Simulation summary

## CH2CHCH2-precovered Rh(111) (3.2 CH2CHCH2 per nm²) with adsorbed Rh(CH2CHCH2)3, slab cell with a surface area of 1.57 nm²
optB88-vdW//rev-vdW-DF2 results
remark: the same calculation in rev-vdW-DF2 missed its lab check on clean surfaces
E_ads (negative if bound): -0.62 eV

## gaseous La(iPrCp), name: (isopropylcyclopentadienyl)lanthanum
ωB97M-V//ωB97X-D3(BJ) results
remark: not checked against measurements; a ground state's spin is unsure; spin-contaminated
adiabatic ionization energy (AIE) including structural rearrangement of the cation: 4.56 eV
electron affinity (vertical): 0.52 eV
adiabatic electron affinity EA_ad: 0.55 eV

## bare a-InGaZnO4 surface, Cl atom (bonded to Hf, and to Zn of the surface) of intact adsorbed HfCl4, adsorbed at a surface density of 0.86 × 10¹⁴ per cm²
HSE06 ΔSCF on r²SCAN+rVV10 geometries results
remark: its lab check passed, but had no case like this; one small patch, and a learned potential made the glass
Cl 2p3/2 core-electron binding energy (CEBE) from the adsorbate-free substrate's vacuum level on a scale anchored to one measured line: 205.06 eV

## gas-phase dissociative electron attachment e⁻ + Si(iPr)Cl2 → Si(iPr)Cl + Cl⁻
B2GP-PLYP-D3(BJ)//ωB97X-D3(BJ) results
remark: not checked against measurements
0 K thermochemical threshold energy: -0.08 eV

## amorphous Si3N4 film surface with NH2 and NH site densities of 4.3 and 4.3 nm⁻², respectively, reaction Mo(CO)6 → MoC6O6(NH2)* (in which the surface's Si-N bond parts, with what it took from the surface in brackets) at a full inhibitor layer of acetylacetone (enol) (bound by Hacac + NH2* → C5H7O2* + NH3; 3.4 per nm²), in-plane cell area 1.16 nm², pressure of the gas 10 Pa
transition-state theory on optB88-vdW//r²SCAN+rVV10 results
remark: not checked against measurements; from a constrained structure, not a true saddle; its edge-sharing tetrahedra may be unusually reactive; one patch of a glass that a learned potential made; the slab has a lower form; with estimated vibrations
log10 of the forward rate constant from the adsorbed state (s⁻¹) at 250 °C: -30.5

## gaseous Co(SiH3)⁺, quartet, cation of: (silyl)cobalt
ωB97X-D3(BJ) results
Hirshfeld atomic charge of Co: 0.71 e
net charge on the silyl ligand from Hirshfeld analysis: 0.28 e
Hirshfeld spin density on Co: 2.80
Hirshfeld spin population on the SiH₃ ligand: 0.20

## nickel disilicide (Fm-3m), V_Si
r²SCAN results
remark: the real crystal may never be dilute in its defects
relaxation volume in a 192-site supercell: -9.3 Å^3
distance from the vacancy to the nearest Ni atom: 2.43 angstrom

## gas-phase dissociative ionization e⁻ + Ti(NH2)(NMe2) → Ti(NH2)⁺ + NMe2 + 2 e⁻
PBE0-D3(BJ)//ωB97X-D3(BJ) results
remark: not checked against measurements; a structure keeps a stray imaginary mode
0 K thermochemical threshold energy: 9.73 eV

## two-atom system of uncharged Ar and Ge in free space, lowest electronic state found, relative to the separated-atom limit
scalar-relativistic ωB97M-V results
remark: not checked against measurements
interatomic potential at 0.2 Å: 10733.9 eV
interatomic potential at 0.25 Å: 6584.5 eV
interatomic potential at 0.3 Å: 4252.7 eV
interatomic potential at 0.35 Å: 2893.3 eV
interatomic potential at 0.4 Å: 2063.4 eV
interatomic potential at 0.45 Å: 1522.4 eV

## an isolated pair of neutral Cu and Sn atoms, lowest electronic state found, relative to the separate atoms
scalar-relativistic ωB97M-V results
remark: not checked against measurements
interatomic potential at 0.3 Å: 8988.3 eV
interatomic potential at 0.35 Å: 6033.3 eV
interatomic potential at 0.4 Å: 4218.7 eV
interatomic potential at 0.45 Å: 3032.7 eV
interatomic potential at 0.5 Å: 2162.5 eV
interatomic potential at 0.6 Å: 1152.4 eV

## In2O3 with an amorphous structure, In atom (bonded to 6 O at 2.08 to 2.50 Å), no defects, quench #1
LAK on r²SCAN geometries results
remark: such values missed their lab check, which had only other elements; a learned potential made the glass
quadrupole coupling constant C_Q of ¹¹⁵In: 198 MHz

## alpha-quartz SiO2 (P3221), B on Si's site next to F on O's site, charge -1, spin 1/2, about C1 symmetry, nucleus: Si with 3 O at 1.65 Å, with the most spin
DD-PBE0 on HSE06 geometries results
remark: this charge is never the stable one
spin density integrated over the atom's Voronoi cell: 0.644 electrons

## amorphous ternary oxide containing indium and zinc in a mole ratio of 1 to 3, Zn atom (bonded to 4 O; 3.83 Å from the defect) at an O vacancy (charge +2; the missing O was bonded to 2 In and 1 Zn; nearest metals In at 2.3 Å, Zn at 2.3 Å, In at 2.7 Å, Zn at 2.8 Å and Zn at 2.9 Å)
r²SCAN results
remark: such values missed their lab check; a learned potential made the glass; the sign means little, as η is near 1
⁶⁷Zn NMR quadrupolar coupling parameter C_Q: 18.6 MHz
asymmetry parameter η of the electric field gradient tensor: 0.92

## amorphous ternary oxide containing indium and gallium in a mole ratio of 1 to 1, O atom (neighbours Ga at 1.84 Å (which has 4 O), In at 2.08 Å (6 O), In at 2.10 Å (5 O); 2.47 Å from the defect) at an O vacancy (charge 0; the missing O was bonded to 3 In and 1 Ga; nearest metals Ga at 1.7 Å, In at 2.0 Å, In at 2.5 Å, In at 2.7 Å and In at 3.2 Å), broadening = 1 eV, energy calibrated to expt. ZnO peak
LAK with a full core hole on r²SCAN geometries results
remark: not checked against measurements; a learned potential made the glass; it may ionize in a larger cell
cross section at the 1st of 4 maxima in the O K-edge NEXAFS spectrum: 0.84 Mb
O K-edge absorption cross section at the 2nd of 4 peaks: 0.71 Mb
O K-edge NEXAFS cross section at the 3rd of 4 maxima: 0.97 Mb
σ_abs at the 4th of 4 O K-edge maxima: 0.40 Mb

## Hf5NiSn3 (P6_3/mcm), cell and coordinates from the r²SCAN meta-GGA
LAK + Boltzmann transport with a constant mean free path results
remark: the same calculation in r2SCAN missed its lab check; a component's sign depends on the scattering that is assumed; so anisotropic that a polycrystal's value can lie far from the mean
weak-field ordinary Hall coefficient at 295 K with the magnetic field along the a axis: -0.856 ×10⁻¹⁰ m³/C
low-field ordinary RH (295 K, H ∥ c): -0.335 ×10⁻¹⁰ m³/C
orientationally averaged weak-field ordinary Hall coefficient at 295 K: -0.682 ×10⁻¹⁰ m³/C

## LiRhIn2 (Fm-3m), cell and coordinates from the r²SCAN meta-GGA
PBEsol + Boltzmann transport with a constant relaxation time results
remark: the same calculation in r2SCAN missed its lab check on Hall coefficients for a constant mean free path
ordinary low-field Hall coefficient RH at 295 K (negative for electrons): 1.21 ×10⁻¹⁰ m³/C

## gas-phase reaction Cu(acac)(NH3) → Cu(acac) + NH3, acac: acetylacetonato
a collision-limit estimate on ωB97M(2)//PBE0-D3(BJ) results
remark: not checked against measurements
maximum possible log10 k∞ at 200 °C, k∞ in s⁻¹: 3.3
maximum possible log10 k∞ at 300 °C, k∞ in s⁻¹: 5.6
maximum possible log10 k∞ at 400 °C, k∞ in s⁻¹: 7.3

## gas-phase reaction Ir(Me-amd)(chd) → Ir(chd) + Me-amd, Me-amd: N,N'-dimethylacetamidinato, chd: 1,3-cyclohexadiene
ωB97M-V//PBE0-D3(BJ) results
remark: not checked against measurements
BDE_298: 477.9 kJ mol⁻¹
ΔG_rxn at 298 K and 1 bar: 418 kJ mol⁻¹
ΔG_rxn at 500 K and 1 bar: 374 kJ mol⁻¹
ΔG_rxn at 700 K and 1 bar: 330 kJ mol⁻¹

## amorphous Ga-Zn oxide (Ga:Zn = 2:1), O atom (bonded to 4 Ga; 3.46 Å from the defect) at an O vacancy holding one H (charge -1; as H on metal; the missing O was bonded to 3 Ga; nearest metals Ga at 1.9 Å, Ga at 1.9 Å, Ga at 2.3 Å, Zn at 3.2 Å and Ga at 3.3 Å)
r²SCAN results
remark: not checked against measurements; a learned potential made the glass; metals trap two of the electrons, and in HSE06 such forms are almost never as stable as charge +1; without the cell's charged background, about 0.2 eV higher per unit of positive charge; with the core hole its sign may differ
O 1s BE shift (initial state only) vs. mean O BE of the defect-free film: 0.83 eV
defect-induced initial-state shift in the O 1s binding energy of the same atom: 0.34 eV

## a-InGaZnO (In:Ga:Zn = 5:1:3), In atom (bonded to 5 O and 1 H; to 6 O without the defect; 2.16 Å from the defect) at an O vacancy holding two H (charge +2; as one H on metal and a hydroxyl; the missing O was bonded to 3 In and 1 Zn; nearest metals In at 2.0 Å, In at 2.5 Å, In at 2.6 Å, Zn at 2.6 Å and In at 3.6 Å)
LAK on r²SCAN geometries results
remark: such values missed their lab check, which had only other elements; a learned potential made the glass
quadrupole coupling constant C_Q of ¹¹⁵In: 185 MHz

## Si–O bond cleavage in SiF3-OSi(OH)3 (SiO2 cluster model) by two HF molecules in aqueous solution, 3 extra explicit H2O, [preassociated etchant] = 1 M, associative mechanism
PBE0-D3(BJ)/SMD//B3LYP-D4 results
remark: this method missed its lab check
free energy of the pre-reaction complex with respect to the isolated reactants at 25 °C: 17.8 kJ mol⁻¹
activation free energy ΔG‡ from the isolated reactants to TS1 at 25 °C (H transfer with formation of the Si-F bond): 36.4 kJ mol⁻¹
G(first intermediate, adduct) − G(separated reactants) at 25 °C: 0.8 kJ mol⁻¹
ΔG‡ of TS2 (Si–F bond making with H transfer, 25 °C) measured from the separated reactants: 40.8 kJ mol⁻¹
free energy of intermediate 2 (an adduct) with respect to the isolated reactants at 25 °C: 13.5 kJ mol⁻¹
G_rel of the 3rd TS (H transfer, T = 25 °C, zero at separated reactants): 18.9 kJ mol⁻¹

## HfO2/SiO2 on Si0.75Ge0.25(001) strained to Si, Si atom (bonded to 4 Si at 2.34 to 2.36 Å; 2.6 Å from the defect's centre; 7.2 Å into the Si0.75Ge0.25 from the Si0.75Ge0.25/SiO2 interface at the channel's lower face) at interstitial H (charge -1; 7.5 Å into the Si0.75Ge0.25 from the Si0.75Ge0.25/SiO2 interface at the channel's lower face) in a stack
HSE06 ΔSCF results
remark: atoms' shifts narrowly missed their lab check; one small model of the interface; the alloy is an ordered stand-in; the frozen core made Si's shifts 12% too large in test molecules
Si 2p XPS chemical shift relative to the average binding energy inside defect-free Si0.75Ge0.25: -0.46 eV

## monoclinic (P21/c) HfO2 with Ni on 6.25% of the cation sites and compensating vacancies on 3.12% of the O sites, stress-free, one quasi-random Hf30Ni2O62 cell
r²SCAN results
remark: not checked against measurements
average ion-clamped dielectric constant ε∞: 4.51

## the reaction Al(CH2CHCH2)(C2H5)* → Al(CH2CHCH2)* + C2H5* on Al/Ni-terminated NiAl(110)
rev-vdW-DF2 results
remark: this method missed its lab check
activation barrier relative to the adsorbed reactant: 0.84 eV

## Si(110), with one H on each top Si atom, C atom (in C2H5; bonded to 2 H and C, and to Si of the surface) of reacted C2H4 (turned into C2H5 (with H from the slab, on Si)), coverage 0.80 per nm²
r²SCAN on r²SCAN+rVV10 geometries results
remark: other products may be lower
ground-state q_Bader(C): -0.66 e
Bader charge on C in the core-hole state, including the charge of the hole: -1.38 e
adsorbate Bader electron gain in the core-hole state (overstates charge transfer): 0.32

## gas-phase reaction GaMe2(NHEt) → GaMe2(NH2) + C2H4
CCSD(T)//PBE0-D3(BJ) results
remark: not checked against measurements; a lower saddle may have been missed
one-step enthalpic barrier at 298 K: 291.1 kJ mol⁻¹

## the gas-phase reaction Si(NHiPr)(OMe)3 → Si(OMe)3 + NHiPr
ωB97M(2)//PBE0-D3(BJ) results
remark: not checked against measurements
BDE_298: 464.7 kJ mol⁻¹

## tetragonal tungsten disilicide
PBEsol + Boltzmann transport results
remark: the same calculation in r2SCAN missed its lab check
ρa(373 K), phonon-limited: 17.2 μΩ-cm
phonon-limited electrical resistivity along c at 373 K: 11.5 μΩ-cm
phonon-limited electrical resistivity at 373 K, averaged over directions: 14.7 μΩ-cm

## Ti-site-substituted BaTiO3 in the perovskite structure (4 Sn per 8 f.u.), disorder modeled by one SQS, zero external stress, Cc space group, a ≤ b ≤ c in pseudocubic notation
PBEsol results
remark: the same calculation in PBEsol on the r2SCAN+rVV10 structure missed its lab check
electronic contribution to the permittivity along a: 5.22
ε∞ along b: 5.19
optical permittivity ε∞ along c: 5.19

## bare Cu(111) substrate, ordered monolayer of the thiol C12H26S (R-SH → RS* + ½ H2, R = dodecyl), packing density 4.55 molecules/nm², 1 per supercell
rev-vdW-DF2 results
remark: this kind of calculation missed its lab check; without the metal adatoms that real thiolates bind
SAM thickness (uncoated surface's top atom to molecules' top atom, H atoms excluded): 14.2 angstrom

## (0001) surface of GaN with three quarters of the outermost gallium atoms bonded to OH and the remainder to H2O, band of the O-H stretch of hydrogen-bonded OH2 bonded to Ga (the 4th highest in wavenumber of 5 such; 2 modes per cell), 1.0 nm² per periodic cell
rev-vdW-DF2 results
remark: the slab has an unscreened polarization field
bond length averaged over the stretching bonds: 1.032 angstrom

## Ru(0001) with a terrace Cl density of 6.0 per nm², etch step *RuO3 + *Cl → RuO3Cl(g) (the Ru is an adatom, and takes Cl from the terrace), 1.01 nm² slab cell
r²SCAN+rVV10 results
remark: not checked against measurements; the open-shell product is less sure
ΔE_rxn including desorption of the products: 5.51 eV
desorption energy of the gaseous product from its lowest adsorbed form found: 5.07 eV